DFT results

formula  symmetry  system  method  result
SnSi2Ge3  No. 156  -  PBEsol  cell parameter a 4.065 Å; unit-cell parameter c 9.958 Å
hexagonal ZnS  -  P_S, on 1 of 18 sublattice sites  SevenNet-l3i5 (machine-learned potential)  substitutional energy 1.81 eV